cubic GaP in F-43m, Te substituting for P at the (110) antiphase boundary, laterally displaced from the ideal structure, net charge +1 e (e > 0) | r2SCAN (VASP) | Bader charge of Te at the site nearest the fault plane -0.2 e | d_min(Te–P) at the site closest to the fault plane 2.485 angstrom | Te off-site displacement (site nearest the fault plane) 0.03 angstrom | QTAIM charge of Te at a site remote from the fault -0.5 e | distance from Te to its nearest Ga neighbor in the bulk-like region far from the fault 2.642 angstrom | Te off-site displacement (far from the fault plane) 0.00 angstrom
cubic GaSb in F-43m, Te substituting for Sb at the (110) antiphase boundary, defect charge of +1 | r2SCAN (VASP) | Bader charge of Te at the site nearest the fault plane -0.4 e | d_min(Te–Ga) at the site closest to the fault plane 2.779 angstrom | Te off-site displacement (site nearest the fault plane) 0.03 angstrom | QTAIM charge of Te at a site remote from the fault -0.5 e | distance from Te to its nearest Ga neighbor in the bulk-like region far from the fault 2.761 angstrom | Te off-site displacement (far from the fault plane) 0.00 angstrom
cubic Nb in Im-3m, Te_Nb at the (112) CTB, after in-plane rigid-body translation from the ideal configuration | DFT (r2SCAN) | Bader charge of Te at the site nearest the fault plane -1.10 e | shortest interatomic distance from Te at the site adjacent to the fault plane (closest site) 2.88 angstrom | QTAIM charge of Te at a site remote from the fault -1.10 e | dNN(Te) far from the fault 2.922 angstrom | relaxation volume at a bulk-like site far from the fault plane 2.5 Å3